Simulation summary

Compound  Functional  Electron barrier from WSeS into ZrSe₂ [eV]
bilayer with zirconium diselenide on top of tungsten sulfoselenide  r2SCAN+rVV10 with HSE06 band edges  -0.897